First-principles data

compound & system & theory & remark & desorption energy of the gaseous product [eV] \\
\hline
(101) surface of α-cristobalite SiO$_{2}$ with 4.9 fluorine atoms per square nanometer & etch step (*O)SiF3 + ClF3(g) → *OClF2 + SiF4(g) (ClF3 breaking the last Si-O back bond; once the site has reacted with 2 HF), 1.63 nm² slab model & RPBE//r2SCAN+rVV10 & not checked against measurements; a better way to the gas may need less; other bonds change too & -0.24 \\
OH-covered amorphous Al$_{2}$O$_{3}$ (7.2 nm⁻²) & etch step *Al + *OH + HI(g) → *Al-I + H2O(g) (HI turning OH into H2O), A = 1.11 nm² per surface cell & HSE06-D3(BJ)//r2SCAN+rVV10 & not checked against measurements; a better way to the gas may need less; one patch of a glass that a learned potential made; other bonds change too; the surface is metastable, as it has a lower form & 0.55 \\